sapphire (alumina), P_Al center, charge -1, spin 1/2, about C3 symmetry, nucleus: Al with 6 O at 1.79 to 2.06 Å, 2.96 Å from the atom with the most spin, mean of 3 alike | hybrid DFT (HSE06) (remark: the isotropic part lacks core polarization) | principal ²⁷Al hyperfine value (smallest in size) 2.31 MHz | principal ²⁷Al hyperfine value (middle in size) 2.83 MHz | principal ²⁷Al hyperfine value (largest in size) 4.45 MHz
a-InGaZnO (In:Ga:Zn = 3:1:1), O atom (bonded to 3 In and 1 Ga at 1.90 to 2.24 Å), quenched structure 4, no defects | r2SCAN with semicore states (remark: such values missed their lab check; a learned potential made the glass) | quadrupole coupling C_Q of ¹⁷O -1.87 MHz
polar dissociation of an isolated HNiPr2 molecule by electron impact to isomerized NiPr2⁺ and H⁻, parent molecule: diisopropylamine | B2GP-PLYP-D3(BJ)//ωB97X-D3(BJ) (remark: not checked against measurements) | thermochemical threshold energy at 0 K 8.44 eV
MnP-type nickel monosilicide, Cr_Ni center | DFT (r2SCAN) (remark: not checked against measurements) | lowest principal value of the elastic dipole (positive if it expands the crystal) 2.2 eV | middle principal value of the elastic dipole (positive if it expands the crystal) 3.5 eV | highest principal value of the elastic dipole (positive if it expands the crystal) 7.2 eV
a Si dangling bond (backed by three N) near the interface of Si3N4 on the polar faces of GaN, 5.1 Å into the amorphous Si3N4 from interface 2, the N face, (000-1), of GaN against Si3N4, total charge 0, reaction: among the atoms of Si-H + NH3, a step that breaks Si-H, Si-H and N-H and forms Si-H, Si-H and H-N | RPBE (remark: one path at one site in one model; a more direct path may be much lower; not checked against measurements) | energy of the transition state relative to the neutral passivated site alone and NH3 in the gas 3.33 eV
bare Ru(0001), ordered monolayer of the alcohol C18H38O (R-OH → RO* + ½ H2, R = octadecyl), 5.29 molecules per nm², 1 per cell | rev-vdW-DF2 | number of gauche bonds in the tails 0 per cell | mean number of bonds to the surface 3 per molecule | mean bond length from the molecule's O to the surface's Ru 2.19 Å
Si(100) 2×1 with both atoms of every dimer bearing one H, and F in place of 1.7 H per nm², removal of one surface atom as SiF2(g), 1.18 nm² surface cell | r2SCAN+rVV10 (remark: not checked against measurements; an upper bound) | removal energy (at the easiest site found, with any ligands taken from the surface) 5.44 eV
a-InGaZnO (In:Ga:Zn = 1:3:6), Ga atom (neighbours O at 1.82, 1.88 and 1.90 Å; nearest metal Zn at 2.90 Å; 1.72 Å from the defect) with the most spin in its sphere at an O vacancy (charge +1; the missing O was bonded to 2 Ga and 1 Zn; nearest metals Ga at 1.7 Å, Ga at 1.7 Å, Zn at 2.0 Å, Zn at 3.1 Å and Zn at 3.5 Å) | HSE06 on r2SCAN geometries (remark: a learned potential made the glass; this form is never the stable one in HSE06) | net s spin on the atom (in its PAW sphere) 0.140 electrons | net p spin on the atom (in its PAW sphere) 0.127 electrons | net d spin on the atom (in its PAW sphere) 0.007 electrons
coherent epitaxial film of Al0.25Ga0.75N on the (0001) surface of GaN, Ga atom (bonded to 4 N at 1.92 to 1.95 Å; 3.8 Å from the defect's centre; 4.2 Å into the GaN from the interface at the N face (000-1) of GaN) at interstitial H (charge -1; 5.5 Å into the GaN from the interface at the Ga face (0001) of GaN) in a stack | r2SCAN ΔSCF on HSE06 geometries (remark: atoms' shifts narrowly missed their lab check; one small model of the interface; the alloy is an ordered stand-in) | core-level Ga 2p binding-energy shift (relative to the mean line inside the GaN without the defect) -0.46 eV
amorphous-phase Si2N2O, reaction Si-O + H2 → Si-H + H-O of one molecule with one Si-O bond, at a typical Si–O–Si linkage of 115°, breaking bond 1.65 Å, target Si bonded to 1 O and 3 N, leaving O to 2 Si | r2SCAN on r2SCAN+rVV10 geometries (remark: not checked against measurements; a learned potential made the glass) | energy of the molecule beside the bond before it reacts (relative to the free gas and the empty glass) 0.62 eV
splitting of chemisorbed HCO into adsorbed CH and an oxygen adatom on Si-terminated C54-type TiSi2(111) | RPBE//rev-vdW-DF2 (remark: the surface itself rearranges; no saddle, as the path falls straight to the products) | energy of the proposed path's top above the adsorbed reactant 0.48 eV
wurtzite-type Al0.67Sc0.33N substituted with calcium on 12.5% of the cation sites and compensating nitrogen vacancies on 4.17% of the nitrogen sites, stress-free, Al26Sc16Ca6N46 SQS supercell, one configuration | DFT (r2SCAN) (remark: not checked against measurements) | lattice constant a 3.384 Å | lattice constant c 4.928 Å
amorphous GaZnO_x (Ga/Zn = 5/1), O atom (bonded to 2 Ga and 1 Zn at 1.83 to 1.98 Å), quenched structure 1, no defects | DFT (r2SCAN) (remark: such values missed their lab check; a learned potential made the glass) | quadrupole coupling C_Q of ¹⁷O 4.64 MHz | field-gradient asymmetry η 0.65
gas-phase reaction Al(CH3CH(CH2)CH3)2(EtCp) → Al(CH3CH(CH2)CH3)(EtCp) + CH3CH(CH2)CH3 | a collision-limit estimate on CCSD(T)//PBE0-D3(BJ) with Lindemann falloff (remark: not checked against measurements) | log10 of an upper bound on the rate constant in s⁻¹ (300 °C, in 100 Pa of N2) -7.4
gaseous Rh(EtCp)(CO), name: carbonyl(ethylcyclopentadienyl)rhodium | binary-encounter-Bethe (BEB) theory on Hartree-Fock orbitals with an ωB97M-V threshold (remark: not checked against measurements; Hartree-Fock's electronic state may differ from DFT's; a ground state's spin is unsure) | peak total electron-impact ionization cross section 24.0 Å² | electron energy at the peak of the ionization cross section 78 eV
reaction AlH2(iPr-amd)* → AlH2* + iPr-amd* on Al-terminated θ-CuAl2(001), iPr-amd: N,N'-diisopropylacetamidinate | RPBE//rev-vdW-DF2 (remark: the barrier may be too low, as DFT didn't follow the whole path; DFT didn't follow the whole path; the reactant is unbound in this method, so this means little) | activation barrier from the adsorbed reactant 0.53 eV
orthorhombic ZrGa2 (Cmmm, no. 65), after r2SCAN structural relaxation, unit cell with a < c < b | DFT-PBEsol | mean Fermi velocity 6.11 ×10⁵ m/s
CrO2(OH)⁻ + OH channel of dissociative attachment to CrO2(OH)2 in the gas phase | ωB97M-V//ωB97X-D3(BJ) (remark: not checked against measurements; unsure, as CCSD(T) disagrees; the double hybrid and the other functionals disagree) | thermochemical threshold energy at 0 K 0.40 eV
first transition state in the aqueous cleavage of the Si-O bond of Si(OSiH3)F2-OSiH3 (a cluster model of SiO2) by HF with HCl, 3 further explicit waters, etchant at 1 mol/L, its parts already together, associative path; at this point: Si-F forms and H transfer | B3LYP-D4/C-PCM | Si-O distance (bond to the leaving group) 1.615 Å | magnitude of the imaginary frequency 169 cm-1 | Si-F distance (forming bond) 2.184 Å | angle between the forming bond and the bond to the leaving group 82 degrees
aqueous-phase ligand substitution step [Co(H2O)6]²⁺ + C3H4N2 ⇄ [Co(C3H4N2)(H2O)5]²⁺ + H2O, ligand, in any protonation state: pyrazole | ωB97M-V/C-PCM//B3LYP-D4 with no outer waters (remark: the same calculation in ωB97M-V/SMD missed its lab check) | log10 of the binding constant at 25 °C 3.1
cubic ordered InAs0.25P0.75 (P-43m, no. 215), Cr_i center, alloy with an ordered atomic arrangement | r2SCAN+rVV10 with HSE06 band edges (remark: a lower state may be missing; a further charge may be stable; a charge may not be stable) | highest stable charge 2 e
methylated amorphous SiO2 (a model of SiOCH), with 2.8 Si-CH3 and 1.4 OH per nm², SiH2I2 adsorbed, 1.45 nm² cell, gas at 10 Pa | transition-state theory on HSE06-D3(BJ)//r2SCAN+rVV10 (remark: not checked against measurements; one patch of a glass that a learned potential made; the slab may have a lower form) | log10 of the equilibrium fractional coverage by the intact molecule, ignoring reactions (250 °C) -5.8
gaseous TiI, name: titanium monoiodide | B2GP-PLYP-D3(BJ)//ωB97X-D3(BJ) (remark: the doublet is spin-contaminated, so the true gap may differ much) | electronic energy of the doublet relative to the quartet 0.40 eV
cubic YPt2 (Fd-3m, no. 227), geometry optimized at the r²SCAN level | DFT-PBEsol | product ρλ of resistivity and mean free path (constant mean free path) 16.9 ×10⁻¹⁶ Ω m²
the gas-phase reaction Cu(hfac)2(PMe3) → Cu(hfac)2 + PMe3, hfac: hexafluoroacetylacetonato | PBE0-D3(BJ) (remark: this method missed its lab check) | bond dissociation enthalpy at 298 K 88.8 kJ/mol | reaction entropy at 298 K and 1 bar 146 J/(mol K)
gaseous TiCl4, name: titanium tetrachloride | binary-encounter-Bethe (BEB) theory on Hartree-Fock orbitals with an ωB97M-V threshold (remark: not checked against measurements; Hartree-Fock's electronic state may differ from DFT's) | total electron-impact ionization cross section at 100 eV 14.3 Å² | total electron-impact ionization cross section at 200 eV 11.2 Å² | total electron-impact ionization cross section at 500 eV 6.53 Å² | total electron-impact ionization cross section at 1000 eV 3.95 Å²
third transition state in the aqueous cleavage of the Sn-O bond of Sn(OH)3-OSn(OH)3 (a cluster model of SnO2) by H2O2 (keeping its O-O bond), 3 further explicit waters, etchant at 1 mol/L, a path on which the metal first binds the new group; at this point: Sn-O breaks | B3LYP-D4/C-PCM | Sn-O distance (bond to the leaving group) 3.203 Å | magnitude of the imaginary frequency 55 cm-1
P42/mnm phase of SnO2 containing 1.7×10²¹ cerium atoms per cm³ in place of 6.25% of its tin atoms, non-SOC calculation, ordered array of neutral impurities, host at its undoped r2SCAN lattice constants | TASK on r2SCAN geometries (remark: not checked against measurements) | shift of the valence band edge on doping (aligned at the host's cores) -0.021 eV | spectral weight kept by the valence band edge 98 % | share of the valence band edge on Ce 0.0 % | shift of the conduction band edge on doping (aligned at the host's cores) 0.366 eV | spectral weight kept by the conduction band edge 86 % | share of the conduction band edge on Ce 0.5 %
reaction Ni(cyclo[CCHCHCHCH])(Cp)* → Ni(Cp)* + cyclo[CCHCHCHCH]* on Ni(111) | harmonic transition-state theory on optB88-vdW//rev-vdW-DF2 (remark: the same calculation in rev-vdW-DF2 missed its lab check on barriers; no saddle, and the path may rise further) | log10 of the forward rate constant in s⁻¹ (200 °C) 4.1 | log10 of the forward rate constant in s⁻¹ (300 °C) 5.6 | log10 of the forward rate constant in s⁻¹ (400 °C) 6.6 | log10 of the backward rate constant in s⁻¹ (300 °C, per site at unit coverages) 10.9
bare W(110), reaction HfCl4 → HfCl3* + Cl* at a full inhibitor layer of benzaldehyde (bound by benzaldehyde → C7H5O* + ½ H2; 2.0 per nm²), 1.48 nm² cell, gas at 10 Pa | transition-state theory on r2SCAN+rVV10 (remark: not checked against measurements; from a constrained structure, not a true saddle; the inhibitors move aside, over an unknown barrier; with estimated vibrations) | log10 of the prefactor of the reaction from the adsorbed state in s⁻¹ (250 °C) 13.1 | log10 of the rate constant of the reaction from the adsorbed state in s⁻¹ (250 °C) 12.0
a-InGaZnO (In:Ga:Zn = 1:3:2), O atom (neighbours Ga at 1.85 Å (which has 4 O), Zn at 1.92 Å (4 O), Zn at 1.93 Å (4 O)), undefected host, quenched structure no. 2, broadening width 1 eV, energies corrected to reproduce the experimental peak in ZnO | LAK with a full core hole on r2SCAN geometries (remark: not checked against measurements; a learned potential made the glass) | peak cross-section of the O K-edge absorption (1st of 3 peaks) 1.08 Mb | peak cross-section of the O K-edge absorption (2nd of 3 peaks) 0.49 Mb | peak cross-section of the O K-edge absorption (3rd of 3 peaks) 0.59 Mb
dissociative electron attachment to gas-phase BBrI yielding I⁻ and BBr | ωB97M-V//ωB97X-D3(BJ) (remark: not checked against measurements) | thermochemical threshold energy at 0 K -1.13 eV